Calculations on a near-interface V_O–S defect in the o-Hf0.5Zr0.5O2(100)/a-SiO2 stack (depth into orthorhombic Hf0.5Zr0.5O2 from interface 1: 0.7 Å) with r2SCAN meta-GGA (remark: one site in one model; not checked against measurements) yield an energy gain on capture of a free S atom (positive if bound) without change of the charge state +1 of 2.46 eV, an energy gain on capture of a free S atom (positive if bound) without change of the charge state 0 of 5.23 eV and a binding energy (positive if bound) relative to a free S atom (Fermi level at the CBM of orthorhombic Hf0.5Zr0.5O2) of 5.23 eV.

With DD-PBE0 on HSE06 geometries, we obtain for the Si_B-O_N associate in BN (F-43m) (charge +1, spin 1/2, about Cs symmetry, nucleus: B with 3 N at 1.51 to 1.56 Å, with the most spin) (remark: this charge is never the stable one) an isotropic ¹¹B hyperfine coupling constant of 89.8 MHz, a ¹¹B anisotropic hyperfine constant b (A∥ = a + 2b) of 28.2 MHz, a ¹¹B nuclear quadrupole coupling eQV_zz/h of 1.26 MHz and a ∫(ρ↑ − ρ↓) dV over the atom's Voronoi cell of 0.362 electrons.

Calculations on the reaction Si(SiH3)4(g) + H* → Si(SiH3)3* + SiH4(g) (exchange with a surface group; the two bonds swap partners) at a surface Si atom on H-covered Si(001)-2×1 (2.36 nm² cell) with RPBE//r²SCAN+rVV10 (remark: not checked against measurements) yield a transition-state energy above the adsorbed reactants of 2.91 eV, an E_TS relative to the separated reactants of 3.36 eV, a reverse activation barrier E_a,r with respect to the adsorbed products of 2.70 eV and an overall barrier height including desorption, max(E_j − E_i) over all states i and later states j of 3.36 eV.

With LC-ωPBE-D3(BJ)/SMD//B3LYP-D4, we obtain for the aqueous reaction HCl + AlCl2(SbH2)(H2O) → AlCl3(H2O) + SbH3 (undissociated molecules at 1 mol/L in pure water, no explicit solvent) (remark: checked against only a few measurements) a Δ_rG(25 °C) of -103.9 kJ mol⁻¹.

With LAK on r²SCAN geometries, we obtain for a Ga atom (bonded to 4 O; 3.60 Å from the defect) at interstitial H (charge +1; as a hydroxyl; nearest metals Ga at 2.4 Å, Zn at 2.4 Å, Ga at 3.0 Å, Zn at 3.1 Å and Zn at 3.5 Å) in amorphous Ga-Zn oxide (Ga:Zn = 1:1) (remark: such values missed their lab check; a learned potential made the glass) a ⁷¹Ga C_Q of -13.1 MHz.

Calculations on gaseous ZnH(hmds) (name: (bis(trimethylsilyl)amido)hydridozinc) with G0W0@ωB97X-D3(BJ)//ωB97X-D3(BJ) (remark: not checked against measurements) yield a binding energy of the occupied level numbered 2 from the HOMO, degenerate sets counted once of 10.1 eV, a binding energy of the occupied level numbered 3 from the HOMO, degenerate sets counted once of 10.7 eV, a binding energy of the occupied level numbered 4 from the HOMO, degenerate sets counted once of 11.4 eV, a binding energy of the occupied level numbered 5 from the HOMO, degenerate sets counted once of 11.5 eV, a binding energy of the occupied level numbered 6 from the HOMO, degenerate sets counted once of 11.7 eV and a binding energy of the occupied level numbered 7 from the HOMO, degenerate sets counted once of 12.3 eV.

Calculations on Cd diffusion by exchange with a vacancy in Mo2C (Pbcn) (Mo-site substitution plus Mo vacancy, a < c < b cell convention) with optB86b-vdW on r²SCAN geometries (remark: the same calculation in r2SCAN missed its lab check) yield an activation energy of diffusion at a fixed vacancy concentration of 2.47 eV.

With HSE06 on r²SCAN geometries, we obtain for a Zn atom (bonded to 4 O; 2.80 Å from the defect) at an O vacancy (charge 0; the missing O was bonded to 1 In, 2 Ga and 1 Zn; nearest metals In at 1.6 Å, Ga at 1.7 Å, Ga at 2.3 Å, Zn at 2.8 Å and Ga at 3.4 Å) in a-In–Ga–Zn–O with cation ratio In:Ga:Zn = 2:3:1 (remark: such values missed their lab check; a learned potential made the glass) a ⁶⁷Zn quadrupolar coupling constant C_Q of 39.5 MHz.

With PBEsol on HSE06 geometries, we obtain for La on Hf's site next to Zr on Hf's site in monoclinic HfO2 (P21/c) (charge +1, spin 1, about C1 symmetry, nucleus: O with 1 Zr at 2.05 Å, 1 Hf at 2.22 Å, 1 O at 2.29 Å and 1 La at 2.34 Å, with the most spin) an isotropic ¹⁷O hyperfine constant A_iso of -18.4 MHz, an anisotropic part b of the ¹⁷O hyperfine interaction (A∥ = a_iso + 2b) of -29.6 MHz, a ¹⁷O NQCC of -6.19 MHz and a ∫(ρ↑ − ρ↓) dV over the atom's Voronoi cell of 0.391 electrons.

With ωB97M-V/SMD//B3LYP-D4, we obtain for the aqueous oxidation of the Ge-Ge bond of GeH3-GeH3 (a cluster model of germanium) by H2SO5 (3 additional explicit water molecules, 1 M preassociated etchant, single-step oxidation) (remark: this method missed its lab check) a Gibbs energy change ΔG for forming the prereaction complex from the separated reactants at 25 °C of 30.2 kJ mol⁻¹ and a product-complex free energy at 25 °C, referenced to the free reactants of -350.8 kJ mol⁻¹.

Calculations on the reaction Y(CH3)* + 2 F* → YF2(CH3)(g) at the added Y atom (originally bonded to 6 F) on YF3(010) with a single YF3 unit added (lateral cell area of 1.66 nm²) with RPBE//r²SCAN+rVV10 (remark: not checked against measurements) yield an etch product desorption energy of 1.86 eV.

With r²SCAN molecular dynamics, we obtain for one impact of a neutral 50 eV Ar atom on β-Si3N4(0001) carrying 6.0 NH2 and 6.0 NH per nm² and 2.7 nm⁻² of added HCl (incident along the normal, on a line that passes 1.67 Å from Cl 1.9 Å above the top and 1.51 Å from H 0.5 Å above the top, slab at 0 K) (remark: one trajectory, not a mean) a kinetic energy of the remaining atoms at the end of the simulation (295 fs) of 9.02 eV, a rise in the system's potential energy when the run ends at 295 fs of 21.68 eV and a heat carried away to the surrounding material via damping during the entire 295 fs simulation of 19.77 eV.

With r2SCAN meta-GGA, we obtain for Hf_Ga in zinc blende GaP (most favourable atomic arrangement for each defect charge) (remark: not checked against measurements) a relaxation volume in charge state -1 with the Fermi level at the valence band maximum of 10.4 Å3, a defect relaxation volume in charge state -1 at E_F = E_CBM of 13.5 Å3, a linear strain dependence of the formation energy under in-plane biaxial tension on (001), defect charge -1, Fermi level pinned at the valence band edge of -66 meV/% and a ∂E_form/∂ε for [110] uniaxial loading with free lateral relaxation, tensile strain positive, charge -1, Fermi energy at the VBM of -32 meV/%.

Calculations on Al(C2H5)3 adsorbed on the Al-terminated Al3Ti(110) surface pre-covered by 7.1 Br nm⁻² (simulation cell of 1.4 nm² in the surface plane) with rev-vdW-DF2 (remark: this method missed its lab check on clean surfaces; the surface itself rearranges; the layer has a lower arrangement that the search missed; the search may have missed a lower arrangement of the layer; may include a further rebuilding of the surface) yield an E_ad (negative = bound) of -0.72 eV.

Calculations on the band of the bend of CH bonded to two C and Ru (mixed with the C-C stretch of CH bonded to two C and Ru; the highest in wavenumber of 6 such; 2 modes per cell) at the reacting site after the step O-H* + RuCpEt(CO)2 → O-Ru(C5H5)(CO)2* + C2H6 on α-cristobalite SiO2(101) with 4.9 single silanols per nm² (1.6 nm² cell) with DFT (PBEsol) (remark: such values missed their lab check in r2SCAN+rVV10; the product may have lower forms) yield an intensity-weighted average harmonic wavenumber of 1408 cm-1.

Calculations on the band of the bend of OH bonded to three Ti (4 modes per cell) at the reacting site after the step O-H* + MoO2Cl2 → O-MoO2Cl* + HCl on TiN(111) terminated by a full O layer in the next N positions, with H bound to one O in three (lateral cell size 0.9 nm²) with r²SCAN+rVV10 (remark: such values missed their lab check in r2SCAN+rVV10; an idealized termination; the product may have lower forms) yield an intensity-weighted average harmonic wavenumber of 774 cm-1 and a harmonic frequency ω of the deuterated analog (D for H) of 582 cm-1.